Relaxed structures from a DFT study of AlH(CH3) adsorbed on Al-terminated θ-CuAl2(001) precovered with 9.6 Cl per nm²

They can include metastable forms and reference structures, such as a clean host or a free molecule. Learned potentials proposed many of the starting structures, and made any amorphous part.

A slab (Al65CCl14Cu24H4), relaxed in rev-vdW-DF2 with the first 48 atoms held:
108
Lattice="12.0884 0 0 0 12.0884 0 0 0 25" pbc="T T F"
Al 3.979 0.957 6
Al 10.023 0.957 6
Al 0.957 2.065 6
Al 7.001 2.065 6
Al 5.088 3.979 6
Al 11.132 3.979 6
Al 2.065 5.088 6
Al 8.11 5.088 6
Al 3.979 7.001 6
Al 10.023 7.001 6
Al 0.957 8.11 6
Al 7.001 8.11 6
Al 5.088 10.023 6
Al 11.132 10.023 6
Al 2.065 11.132 6
Al 8.11 11.132 6
Cu 0 0 7.218
Cu 6.044 0 7.218
Cu 3.022 3.022 7.218
Cu 9.066 3.022 7.218
Cu 0 6.044 7.218
Cu 6.044 6.044 7.218
Cu 3.022 9.066 7.218
Cu 9.066 9.066 7.218
Al 2.065 0.957 8.435
Al 8.11 0.957 8.435
Al 5.088 2.065 8.435
Al 11.132 2.065 8.435
Al 0.957 3.979 8.435
Al 7.001 3.979 8.435
Al 3.979 5.088 8.435
Al 10.023 5.088 8.435
Al 2.065 7.001 8.435
Al 8.11 7.001 8.435
Al 5.088 8.11 8.435
Al 11.132 8.11 8.435
Al 0.957 10.023 8.435
Al 7.001 10.023 8.435
Al 3.979 11.132 8.435
Al 10.023 11.132 8.435
Cu 0 0 9.653
Cu 6.044 0 9.653
Cu 3.022 3.022 9.653
Cu 9.066 3.022 9.653
Cu 0 6.044 9.653
Cu 6.044 6.044 9.653
Cu 3.022 9.066 9.653
Cu 9.066 9.066 9.653
Al 5.122 3.891 10.703
Al 11.233 9.972 10.681
Al 4.024 0.928 10.839
Al 11.249 3.872 10.793
Al 8.077 5.106 10.792
Al 3.965 6.985 10.78
Al 10.006 7.019 10.776
Al 5.177 9.95 10.787
Al 8.109 11.139 10.771
Al 2.143 11.157 10.752
Al 10.03 0.926 10.899
Al 7.08 1.914 10.889
Al 1.054 1.982 10.863
Al 2.101 5.065 10.913
Al 1.124 8.009 10.899
Al 7.069 8.034 10.985
Cu 3.192 9.104 12.046
Cu 5.923 5.962 12.137
Cu 9.143 9.168 12.144
Cu 6.028 11.927 12.109
Cu 0.081 12.046 12.12
Cu 3.1 2.931 12.157
Cu 9.109 2.979 12.197
Cu 0.063 5.998 12.208
Al 9.894 5.226 12.793
Al 6.837 3.725 12.884
Al 11.361 8.253 12.883
Al 11.268 2.035 13.162
Al 1.031 3.848 13.189
Al 1.251 10.065 13.165
Al 2.158 0.838 13.263
Al 5.037 1.718 13.431
Al 4.116 10.972 13.419
Al 4.379 4.499 13.517
Al 4.259 7.471 13.482
Al 10.632 10.756 13.456
Al 7.775 10.942 13.509
Al 7.562 7.72 13.653
Al 8.647 2.499 14.597
Al 0.614 6.485 14.58
Cl 8.972 6.209 14.651
H 1.559 10.129 14.874
Cl 2.604 7.397 15.137
Cl 8.005 0.422 15.201
Cl 5.813 7.329 15.154
Cl 7.92 9.449 15.273
Cl 10.689 2.191 15.482
Cl 0.96 4.462 15.492
Cl 4.383 10.282 15.475
Cl 4.902 1.402 15.553
Cl 4.221 4.564 15.648
Cl 1.623 0.971 15.706
Cl 10.943 10.885 15.824
Cl 7.661 3.635 16.115
Cl 11.593 7.485 16.141
Al 1.091 10.958 16.221
C 1.549 10.367 18.003
H 1.417 9.279 18.091
H 2.596 10.613 18.229
H 0.906 10.853 18.753

A slab (Al65CCl14Cu24H4), relaxed in rev-vdW-DF2 with the first 48 atoms held:
108
Lattice="12.0884 0 0 0 12.0884 0 0 0 25" pbc="T T F"
Al 3.979 0.957 6
Al 10.023 0.957 6
Al 0.957 2.065 6
Al 7.001 2.065 6
Al 5.088 3.979 6
Al 11.132 3.979 6
Al 2.065 5.088 6
Al 8.11 5.088 6
Al 3.979 7.001 6
Al 10.023 7.001 6
Al 0.957 8.11 6
Al 7.001 8.11 6
Al 5.088 10.023 6
Al 11.132 10.023 6
Al 2.065 11.132 6
Al 8.11 11.132 6
Cu 0 0 7.218
Cu 6.044 0 7.218
Cu 3.022 3.022 7.218
Cu 9.066 3.022 7.218
Cu 0 6.044 7.218
Cu 6.044 6.044 7.218
Cu 3.022 9.066 7.218
Cu 9.066 9.066 7.218
Al 2.065 0.957 8.435
Al 8.11 0.957 8.435
Al 5.088 2.065 8.435
Al 11.132 2.065 8.435
Al 0.957 3.979 8.435
Al 7.001 3.979 8.435
Al 3.979 5.088 8.435
Al 10.023 5.088 8.435
Al 2.065 7.001 8.435
Al 8.11 7.001 8.435
Al 5.088 8.11 8.435
Al 11.132 8.11 8.435
Al 0.957 10.023 8.435
Al 7.001 10.023 8.435
Al 3.979 11.132 8.435
Al 10.023 11.132 8.435
Cu 0 0 9.653
Cu 6.044 0 9.653
Cu 3.022 3.022 9.653
Cu 9.066 3.022 9.653
Cu 0 6.044 9.653
Cu 6.044 6.044 9.653
Cu 3.022 9.066 9.653
Cu 9.066 9.066 9.653
Al 3.964 0.892 10.745
Al 5.114 3.925 10.741
Al 11.242 10.007 10.687
Al 1.02 1.992 10.847
Al 11.229 3.867 10.763
Al 8.062 5.099 10.844
Al 3.972 7.009 10.837
Al 10.001 7.017 10.829
Al 1.06 8.03 10.803
Al 5.163 9.889 10.787
Al 2.07 11.131 10.805
Al 8.148 11.162 10.759
Al 10.041 0.93 10.889
Al 7.054 1.929 10.891
Al 2.11 5.094 10.869
Al 7.139 7.995 11.066
Cu 3.01 9.128 12.012
Cu 6.025 11.886 12.046
Cu 3.059 2.949 12.105
Cu 9.286 9.226 12.077
Cu 9.054 2.925 12.198
Cu 0.069 6.015 12.173
Cu 0.06 12.041 12.156
Cu 5.905 6.061 12.4
Al 9.934 5.146 12.805
Al 11.473 8.279 12.907
Al 6.817 3.705 12.97
Al 0.945 3.843 13.099
Al 2.134 0.926 13.221
Al 11.222 2.013 13.172
Al 4.036 11.016 13.211
Al 5.009 1.663 13.259
Al 7.559 10.447 13.352
Al 4.322 4.389 13.542
Al 4.364 7.799 13.456
Al 1.29 10.157 13.476
Al 10.637 10.711 13.537
Al 7.073 6.821 14.384
Al 8.597 2.123 14.486
Al 0.748 6.455 14.499
Cl 9.171 5.838 14.81
H 1.925 1.626 14.887
Cl 4.923 9.582 14.905
Cl 7.825 0.035 15.001
Cl 2.892 6.993 15.087
Cl 7.947 8.852 15.053
Cl 10.625 1.934 15.472
Cl 0.738 4.418 15.483
Cl 1.849 10.606 15.559
Cl 4.761 0.823 15.696
Cl 10.63 10.735 15.68
Cl 3.944 3.971 15.854
Cl 7.491 3.183 15.998
Cl 11.774 7.585 15.975
Al 2.925 1.957 16.192
Cl 6.12 6.418 16.268
C 2.151 1.785 17.957
H 1.705 0.786 18.074
H 1.36 2.533 18.116
H 2.913 1.919 18.739

A slab (Al65CCl14Cu24H4), relaxed in rev-vdW-DF2 with the first 48 atoms held:
108
Lattice="12.0884 0 0 0 12.0884 0 0 0 25" pbc="T T F"
Al 3.979 0.957 6
Al 10.023 0.957 6
Al 0.957 2.065 6
Al 7.001 2.065 6
Al 5.088 3.979 6
Al 11.132 3.979 6
Al 2.065 5.088 6
Al 8.11 5.088 6
Al 3.979 7.001 6
Al 10.023 7.001 6
Al 0.957 8.11 6
Al 7.001 8.11 6
Al 5.088 10.023 6
Al 11.132 10.023 6
Al 2.065 11.132 6
Al 8.11 11.132 6
Cu 0 0 7.218
Cu 6.044 0 7.218
Cu 3.022 3.022 7.218
Cu 9.066 3.022 7.218
Cu 0 6.044 7.218
Cu 6.044 6.044 7.218
Cu 3.022 9.066 7.218
Cu 9.066 9.066 7.218
Al 2.065 0.957 8.435
Al 8.11 0.957 8.435
Al 5.088 2.065 8.435
Al 11.132 2.065 8.435
Al 0.957 3.979 8.435
Al 7.001 3.979 8.435
Al 3.979 5.088 8.435
Al 10.023 5.088 8.435
Al 2.065 7.001 8.435
Al 8.11 7.001 8.435
Al 5.088 8.11 8.435
Al 11.132 8.11 8.435
Al 0.957 10.023 8.435
Al 7.001 10.023 8.435
Al 3.979 11.132 8.435
Al 10.023 11.132 8.435
Cu 0 0 9.653
Cu 6.044 0 9.653
Cu 3.022 3.022 9.653
Cu 9.066 3.022 9.653
Cu 0 6.044 9.653
Cu 6.044 6.044 9.653
Cu 3.022 9.066 9.653
Cu 9.066 9.066 9.653
Al 3.959 0.959 10.785
Al 0.998 2.024 10.811
Al 5.138 3.942 10.76
Al 11.184 3.927 10.846
Al 3.954 6.996 10.786
Al 5.144 9.967 10.814
Al 11.169 9.972 10.76
Al 2.063 11.151 10.785
Al 8.115 11.156 10.786
Al 10.03 0.907 10.865
Al 7.04 1.988 10.929
Al 2.115 5.08 10.865
Al 8.149 5.076 10.886
Al 10.034 6.962 10.886
Al 1.034 8.07 10.929
Al 7.046 8.065 10.906
Cu 3.083 9.163 12.046
Cu 5.948 12.027 12.046
Cu 3.108 3.038 12.141
Cu 12.073 12.003 12.141
Cu 9.113 2.9 12.154
Cu 0.122 5.997 12.155
Cu 6.036 6.008 12.166
Cu 9.104 9.074 12.166
Al 3.864 11.247 13.118
Al 11.272 2.009 13.167
Al 1.013 3.838 13.166
Al 7.052 3.848 13.197
Al 10.133 4.976 13.199
Al 8.164 6.946 13.223
Al 11.263 8.058 13.197
Al 1.954 1.067 13.265
Al 5.034 1.865 13.325
Al 4.75 7.829 13.255
Al 1.158 10.076 13.326
Al 7.281 10.359 13.255
Al 4.519 4.57 13.514
Al 10.541 10.592 13.514
Al 8.646 1.805 14.277
Al 1.215 6.462 14.279
Cl 5.965 9.144 14.749
H 4.086 11.027 14.818
Cl 3.122 7.475 14.97
Cl 7.633 11.988 14.97
Cl 10.512 4.598 15.293
Cl 10.557 1.391 15.358
Cl 1.631 4.551 15.359
Cl 8.165 6.944 15.376
Cl 1.677 1.341 15.64
Cl 4.841 1.498 15.608
Cl 7.612 3.268 15.554
Cl 4.86 4.902 15.624
Cl 11.841 7.497 15.556
Cl 1.527 10.266 15.61
Cl 10.209 10.251 15.624
Al 3.271 11.839 16.051
C 3.693 11.434 17.905
H 4.527 10.715 17.956
H 4.001 0.251 18.45
H 2.834 10.988 18.427

A slab (Al65CCl14Cu24H4), relaxed in rev-vdW-DF2 with the first 48 atoms held:
108
Lattice="12.0884 0 0 0 12.0884 0 0 0 25" pbc="T T F"
Al 3.979 0.957 6
Al 10.023 0.957 6
Al 0.957 2.065 6
Al 7.001 2.065 6
Al 5.088 3.979 6
Al 11.132 3.979 6
Al 2.065 5.088 6
Al 8.11 5.088 6
Al 3.979 7.001 6
Al 10.023 7.001 6
Al 0.957 8.11 6
Al 7.001 8.11 6
Al 5.088 10.023 6
Al 11.132 10.023 6
Al 2.065 11.132 6
Al 8.11 11.132 6
Cu 0 0 7.218
Cu 6.044 0 7.218
Cu 3.022 3.022 7.218
Cu 9.066 3.022 7.218
Cu 0 6.044 7.218
Cu 6.044 6.044 7.218
Cu 3.022 9.066 7.218
Cu 9.066 9.066 7.218
Al 2.065 0.957 8.435
Al 8.11 0.957 8.435
Al 5.088 2.065 8.435
Al 11.132 2.065 8.435
Al 0.957 3.979 8.435
Al 7.001 3.979 8.435
Al 3.979 5.088 8.435
Al 10.023 5.088 8.435
Al 2.065 7.001 8.435
Al 8.11 7.001 8.435
Al 5.088 8.11 8.435
Al 11.132 8.11 8.435
Al 0.957 10.023 8.435
Al 7.001 10.023 8.435
Al 3.979 11.132 8.435
Al 10.023 11.132 8.435
Cu 0 0 9.653
Cu 6.044 0 9.653
Cu 3.022 3.022 9.653
Cu 9.066 3.022 9.653
Cu 0 6.044 9.653
Cu 6.044 6.044 9.653
Cu 3.022 9.066 9.653
Cu 9.066 9.066 9.653
Al 3.905 0.89 10.764
Al 10.033 1.009 10.841
Al 0.893 2.088 10.802
Al 2.084 5.136 10.816
Al 8.124 5.104 10.808
Al 0.959 8.119 10.792
Al 6.977 8.109 10.751
Al 11.164 10.022 10.797
Al 8.158 11.184 10.821
Al 6.96 2.132 10.88
Al 5.031 3.997 10.94
Al 11.124 4.021 10.871
Al 4.014 7.018 10.914
Al 10.028 7.021 10.857
Al 5.013 10.071 10.978
Al 2.028 11.079 10.953
Cu 9.154 9.098 12.046
Cu 2.862 3.078 12.104
Cu 9.082 3.115 12.139
Cu 6.076 6.014 12.104
Cu 0.045 6.121 12.09
Cu 2.969 9.01 12.125
Cu 12.067 12.066 12.132
Cu 6.053 0.003 12.228
Al 7.043 9.775 13.002
Al 8.169 0.958 13.133
Al 4.78 1.919 13.11
Al 10.081 5.214 13.193
Al 8.012 7.175 13.221
Al 1.763 1.196 13.311
Al 11.117 8.11 13.296
Al 10.039 11.022 13.255
Al 3.975 5.229 13.385
Al 1.886 7.237 13.422
Al 0.94 10.04 13.388
Al 10.727 1.713 13.529
Al 7.404 4.439 13.542
Al 4.965 8.121 13.469
Al 1.273 4.472 13.575
H 7.162 10.287 14.639
Al 5.723 11.412 14.643
Cl 5.845 3.095 14.723
Cl 3.472 0.797 14.847
Cl 11.409 4.546 14.978
Cl 0.345 1.659 15.098
Cl 9.118 1.783 15.234
Cl 4.873 6.53 15.188
Cl 4.45 9.703 15.306
Cl 2.635 4.157 15.359
Al 8.454 8.733 15.448
Cl 10.492 7.622 15.53
Cl 1.161 10.616 15.453
Cl 8.07 5.103 15.566
Cl 1.633 7.34 15.568
Cl 9.714 10.685 15.555
Cl 6.332 0.247 16.465
H 6.883 7.642 17.159
C 7.521 8.537 17.151
H 6.902 9.42 17.365
H 8.276 8.436 17.947

A slab (Al65CCl14Cu24H4), relaxed in rev-vdW-DF2 with the first 48 atoms held:
108
Lattice="12.0884 0 0 0 12.0884 0 0 0 25" pbc="T T F"
Al 3.979 0.957 6
Al 10.023 0.957 6
Al 0.957 2.065 6
Al 7.001 2.065 6
Al 5.088 3.979 6
Al 11.132 3.979 6
Al 2.065 5.088 6
Al 8.11 5.088 6
Al 3.979 7.001 6
Al 10.023 7.001 6
Al 0.957 8.11 6
Al 7.001 8.11 6
Al 5.088 10.023 6
Al 11.132 10.023 6
Al 2.065 11.132 6
Al 8.11 11.132 6
Cu 0 0 7.218
Cu 6.044 0 7.218
Cu 3.022 3.022 7.218
Cu 9.066 3.022 7.218
Cu 0 6.044 7.218
Cu 6.044 6.044 7.218
Cu 3.022 9.066 7.218
Cu 9.066 9.066 7.218
Al 2.065 0.957 8.435
Al 8.11 0.957 8.435
Al 5.088 2.065 8.435
Al 11.132 2.065 8.435
Al 0.957 3.979 8.435
Al 7.001 3.979 8.435
Al 3.979 5.088 8.435
Al 10.023 5.088 8.435
Al 2.065 7.001 8.435
Al 8.11 7.001 8.435
Al 5.088 8.11 8.435
Al 11.132 8.11 8.435
Al 0.957 10.023 8.435
Al 7.001 10.023 8.435
Al 3.979 11.132 8.435
Al 10.023 11.132 8.435
Cu 0 0 9.653
Cu 6.044 0 9.653
Cu 3.022 3.022 9.653
Cu 9.066 3.022 9.653
Cu 0 6.044 9.653
Cu 6.044 6.044 9.653
Cu 3.022 9.066 9.653
Cu 9.066 9.066 9.653
Al 8.207 5.162 10.729
Al 3.926 0.949 10.823
Al 10.004 0.926 10.8
Al 11.181 3.961 10.793
Al 0.949 8.115 10.801
Al 6.99 8.153 10.829
Al 11.118 10.011 10.805
Al 2.037 11.111 10.822
Al 0.954 2.045 10.874
Al 6.976 2.073 10.879
Al 5.04 4.01 10.95
Al 2.072 5.075 10.852
Al 3.982 6.992 10.887
Al 10.053 7.03 10.886
Al 5.069 10.026 10.911
Al 8.068 11.122 10.908
Cu 5.934 0.039 12.125
Cu 9.174 2.94 12.129
Cu 0.001 6.066 12.111
Cu 6.093 6.112 12.11
Cu 2.998 9.039 12.104
Cu 9.058 9.054 12.142
Cu 12.02 12.055 12.089
Cu 2.996 3.008 12.163
Al 7.103 4.03 12.901
Al 8.094 0.789 13.245
Al 1.967 0.91 13.202
Al 11.201 8.184 13.166
Al 10.342 4.765 13.293
Al 1.939 7.17 13.32
Al 1.029 10.11 13.265
Al 10.136 10.945 13.333
Al 3.882 11.085 13.281
Al 7.799 7.37 13.449
Al 4.982 8.21 13.426
Al 7.024 10.133 13.445
Al 4.697 1.728 13.544
Al 4.04 5.307 13.46
Al 1.454 4.433 13.57
Al 10.727 1.563 13.657
Cl 6.247 3.193 14.79
Cl 8.806 5.646 14.77
H 10.928 7.904 14.872
Cl 0.665 1.535 14.991
Cl 11.754 4.498 15.099
Cl 4.881 6.67 15.224
Cl 4.496 9.891 15.168
Cl 7.255 11.752 15.154
Cl 2.899 4.2 15.357
Cl 7.638 8.49 15.407
Cl 4.04 1.052 15.55
Cl 9.567 1.966 15.515
Cl 1.542 7.3 15.612
Cl 1.312 10.439 15.613
Cl 10.26 10.587 15.616
Al 11.813 8.819 16.035
C 11.395 8.434 17.894
H 10.316 8.243 18.003
H 11.941 7.557 18.268
H 11.646 9.294 18.533

A slab (Al64Cl14Cu24), relaxed in rev-vdW-DF2 with the first 48 atoms held:
102
Lattice="12.0884 0 0 0 12.0884 0 0 0 25" pbc="T T F"
Al 3.979 0.957 6
Al 10.023 0.957 6
Al 0.957 2.065 6
Al 7.001 2.065 6
Al 5.088 3.979 6
Al 11.132 3.979 6
Al 2.065 5.088 6
Al 8.11 5.088 6
Al 3.979 7.001 6
Al 10.023 7.001 6
Al 0.957 8.11 6
Al 7.001 8.11 6
Al 5.088 10.023 6
Al 11.132 10.023 6
Al 2.065 11.132 6
Al 8.11 11.132 6
Cu 0 0 7.218
Cu 6.044 0 7.218
Cu 3.022 3.022 7.218
Cu 9.066 3.022 7.218
Cu 0 6.044 7.218
Cu 6.044 6.044 7.218
Cu 3.022 9.066 7.218
Cu 9.066 9.066 7.218
Al 2.065 0.957 8.435
Al 8.11 0.957 8.435
Al 5.088 2.065 8.435
Al 11.132 2.065 8.435
Al 0.957 3.979 8.435
Al 7.001 3.979 8.435
Al 3.979 5.088 8.435
Al 10.023 5.088 8.435
Al 2.065 7.001 8.435
Al 8.11 7.001 8.435
Al 5.088 8.11 8.435
Al 11.132 8.11 8.435
Al 0.957 10.023 8.435
Al 7.001 10.023 8.435
Al 3.979 11.132 8.435
Al 10.023 11.132 8.435
Cu 0 0 9.653
Cu 6.044 0 9.653
Cu 3.022 3.022 9.653
Cu 9.066 3.022 9.653
Cu 0 6.044 9.653
Cu 6.044 6.044 9.653
Cu 3.022 9.066 9.653
Cu 9.066 9.066 9.653
Al 5.136 3.881 10.668
Al 11.215 9.998 10.733
Al 2.122 11.176 10.741
Al 3.999 0.948 10.82
Al 11.238 3.879 10.784
Al 8.133 5.11 10.77
Al 10.033 7.056 10.838
Al 5.152 9.954 10.802
Al 8.101 11.143 10.777
Al 10.014 0.943 10.892
Al 7.082 1.915 10.869
Al 1.033 1.984 10.869
Al 2.127 5.097 10.913
Al 1.064 8.031 10.9
Al 7.059 8.057 10.941
Al 4.036 7.014 11.033
Cu 3.042 2.932 12.124
Cu 6.072 5.931 12.069
Cu 3.136 9.112 12.06
Cu 5.979 11.976 12.084
Cu 0.016 12.087 12.091
Cu 9.078 2.976 12.192
Cu 0.066 6.036 12.216
Cu 9.142 9.206 12.167
Al 9.904 5.204 12.823
Al 6.796 3.711 12.869
Al 1.084 10.012 13.012
Al 11.212 8.192 13.122
Al 11.198 2.035 13.222
Al 0.965 3.848 13.192
Al 3.925 11.201 13.225
Al 4.303 4.658 13.292
Al 1.975 0.955 13.43
Al 4.97 1.794 13.438
Al 10.617 10.813 13.525
Al 7.647 10.876 13.459
Al 7.426 7.588 13.569
Al 3.893 8.348 14.144
Al 0.691 6.431 14.535
Al 8.492 2.461 14.611
Cl 8.73 6.041 14.645
Cl 7.918 0.333 15.137
Cl 5.585 7.179 15.082
Cl 7.698 9.333 15.166
Cl 3.917 4.542 15.391
Cl 4.287 10.231 15.357
Cl 1.484 1.122 15.527
Cl 4.808 1.332 15.534
Cl 10.538 2.191 15.477
Cl 0.702 4.524 15.606
Cl 2.361 7.537 15.626
Cl 11.232 7.647 15.563
Cl 10.849 10.901 15.659
Cl 7.485 3.503 16.187
